First-principles data

compound, space group, theory, remark, formation energy [eV per atom]
La₂SmAg, "I4/mmm, No. 139", r2SCAN, not the ground state, -0.09
CoNiSi₂, "P2₁/m, No. 11", PET-OMat-S (machine-learned potential), -, -0.45
Ta4N5, I4/m, r2SCAN+rVV10, doubtful: it includes the strain energy of another functional's geometry, -1.35
IrCoCu₂Al₆, "P3m1, No. 156", mBEEF, doubtful: it includes the strain energy of another functional's geometry, -0.55
Fe₂Pt₂Ni₅, "C2/m, No. 12", MACE-MPA-0 (machine-learned potential), -, -0.07
Y2TaNbSi2, P-4m2, rev-vdW-DF2, -, -0.63
Y₂Mn₃RuSi₄, "P4̄m2, No. 115", PET-OMat-S (machine-learned potential), -, -0.71
PdSi2, C2/m, PET-MAD-S 1.6 (machine-learned potential), -, -0.10
CrHfTaC₃, "Imm2, No. 44", mBEEF, doubtful: it includes the strain energy of another functional's geometry, -0.48
Cu₂In₃Bi₂, "C2/m, No. 12", r2SCAN, -, 0.09
ZnCoS2, P-4m2, LDA, -, -0.32
InGeP, "R3m, No. 160", PET-OMAD-S (machine-learned potential), -, 0.05
Ag8Tl, I4/mmm, HSE06, -, 0.02
Nb2MoReSe8, P3m1, r2SCAN, doubtful: it includes the strain energy of another functional's geometry, -0.71
WFe₅, "P6̄2m, No. 189", LDA, doubtful: it includes the strain energy of another functional's geometry, -0.05
Tl₂Al₂SeS₃, "C2/m, No. 12", LDA, doubtful: it includes the strain energy of another functional's geometry, -0.79
TaAl2, P6422, PET-MAD-S 1.6 (machine-learned potential), -, -0.12
La₂RhPdB₂N₂, "C2, No. 5", PBEsol, doubtful: it relaxed to a cell whose proportions differ from the given one's by over 8%, -1.14
Cd₃HfRh₈, "P3m1, No. 156", PBEsol, -, -0.18
Li₇In, "P1̄, No. 2", LDA, -, -0.16
Ag2HgSnS2Se2, Amm2, r2SCAN, -, -0.29
Pt4Ni2Pd3, Immm, MACE-MPA-0 (machine-learned potential), -, -0.03
Ga₂Al₃B₃As₈, "P6̄m2, No. 187", rVV10, doubtful: it includes the strain energy of another functional's geometry, 0.40
C5H5NSe3, P-1, r2SCAN+D3(BJ), -, 0.15
RuWO4, I41md, TPSS, doubtful: it includes the strain energy of another functional's geometry, -1.55
Au₂AlBSe₄, "I4̄, No. 82", SevenNet-l3i5 (machine-learned potential), -, -0.19
Ca5Ga4Sn, P4/mmm, HSE06, -, -0.44
Hf₃VTe₈, "R3̄m, No. 166", rev-vdW-DF2, -, -0.64
Sc4ZnAuAg6, I4mm, vdW-DF3-opt1, -, -0.42
HfZr₄Se₅Te₅, "P3m1, No. 156", PET-OMAD-S (machine-learned potential), doubtful: it includes the strain energy of another functional's geometry, -1.09
Cu₂IrAl₃, "P4/mmm, No. 123", SevenNet-l3i5 (machine-learned potential), -, -0.51
LaYGeN₂O₂, "P3m1, No. 156", MS-PBEl, -, -1.73